{"compound": "full-Heusler Ru2MnSi", "method": "r2SCAN", "root-mean-square displacement of Ru along one axis at 298 K [Å]": 0.055, "root-mean-square displacement of Mn along one axis at 298 K [Å]": 0.056, "root-mean-square displacement of Si along one axis at 298 K [Å]": 0.065}
{"compound": "MgHgCd2Se4", "space_group": "I-42m", "method": "r2SCAN+rVV10", "root-mean-square displacement of Mg along one axis at 298 K [Å]": 0.135, "root-mean-square displacement of Hg along one axis at 298 K [Å]": 0.178, "root-mean-square displacement of Cd along one axis at 298 K [Å]": 0.149, "root-mean-square displacement of Se along one axis at 298 K [Å]": 0.130}
{"compound": "Na5UO6", "space_group": "C2/m", "method": "r2SCAN", "root-mean-square displacement of Na along one axis at 298 K [Å]": 0.123, "root-mean-square displacement of U along one axis at 298 K [Å]": 0.069, "root-mean-square displacement of O along one axis at 298 K [Å]": 0.095}
{"compound": "CaZn13", "space_group": "Fm-3c", "method": "r2SCAN", "root-mean-square displacement of Ca along one axis at 298 K [Å]": 0.118, "root-mean-square displacement of Zn along one axis at 298 K [Å]": 0.096}
{"compound": "Ga2Hf5N3", "space_group": "R-3m", "method": "r2SCAN", "root-mean-square displacement of Ga along one axis at 298 K [Å]": 0.092, "root-mean-square displacement of Hf along one axis at 298 K [Å]": 0.054, "root-mean-square displacement of N along one axis at 298 K [Å]": 0.062}
{"compound": "Ba3CrHf2O9", "space_group": "C2/m", "method": "r2SCAN+U", "root-mean-square displacement of Ba along one axis at 298 K [Å]": 0.073, "root-mean-square displacement of Cr along one axis at 298 K [Å]": 0.057, "root-mean-square displacement of Hf along one axis at 298 K [Å]": 0.053, "root-mean-square displacement of O along one axis at 298 K [Å]": 0.079}
{"compound": "BeZnSi2As4", "space_group": "I-4", "method": "r2SCAN", "root-mean-square displacement of Be along one axis at 298 K [Å]": 0.096, "root-mean-square displacement of Zn along one axis at 298 K [Å]": 0.094, "root-mean-square displacement of Si along one axis at 298 K [Å]": 0.079, "root-mean-square displacement of As along one axis at 298 K [Å]": 0.079}
{"compound": "CrSiSe3", "space_group": "R-3", "method": "r2SCAN+rVV10", "root-mean-square displacement of Cr along one axis at 298 K [Å]": 0.092, "root-mean-square displacement of Si along one axis at 298 K [Å]": 0.095, "root-mean-square displacement of Se along one axis at 298 K [Å]": 0.095}
{"compound": "wurtzite-stannite copper cadmium germanium sulfide", "space_group": "Pmn21", "method": "r2SCAN", "root-mean-square displacement of Cu along one axis at 298 K [Å]": 0.126, "root-mean-square displacement of Cd along one axis at 298 K [Å]": 0.120, "root-mean-square displacement of Ge along one axis at 298 K [Å]": 0.088, "root-mean-square displacement of S along one axis at 298 K [Å]": 0.098}
{"compound": "Ba5Pt2O9", "space_group": "P321", "method": "r2SCAN", "root-mean-square displacement of Ba along one axis at 298 K [Å]": 0.094, "root-mean-square displacement of Pt along one axis at 298 K [Å]": 0.066, "root-mean-square displacement of O along one axis at 298 K [Å]": 0.095}
{"compound": "copper cadmium germanium selenide", "space_group": "Pmn21", "method": "r2SCAN", "root-mean-square displacement of Cu along one axis at 298 K [Å]": 0.136, "root-mean-square displacement of Cd along one axis at 298 K [Å]": 0.132, "root-mean-square displacement of Ge along one axis at 298 K [Å]": 0.097, "root-mean-square displacement of Se along one axis at 298 K [Å]": 0.106}
{"compound": "L10 MnIr", "space_group": "P4/mmm", "method": "r2SCAN", "root-mean-square displacement of Mn along one axis at 298 K [Å]": 0.059, "root-mean-square displacement of Ir along one axis at 298 K [Å]": 0.054}
{"compound": "monoclinic GeAs", "space_group": "C2/m", "method": "r2SCAN+rVV10", "root-mean-square displacement of Ge along one axis at 298 K [Å]": 0.105, "root-mean-square displacement of As along one axis at 298 K [Å]": 0.107}
{"compound": "B2 cobalt monosilicide", "method": "r2SCAN", "root-mean-square displacement of Co along one axis at 298 K [Å]": 0.064, "root-mean-square displacement of Si along one axis at 298 K [Å]": 0.065}
{"compound": "CsAuTe", "space_group": "Pmma", "method": "r2SCAN+rVV10", "root-mean-square displacement of Cs along one axis at 298 K [Å]": 0.176, "root-mean-square displacement of Au along one axis at 298 K [Å]": 0.163, "root-mean-square displacement of Te along one axis at 298 K [Å]": 0.160}
{"compound": "Ta3W", "space_group": "P4/mmm", "method": "r2SCAN", "root-mean-square displacement of Ta along one axis at 298 K [Å]": 0.068, "root-mean-square displacement of W along one axis at 298 K [Å]": 0.066}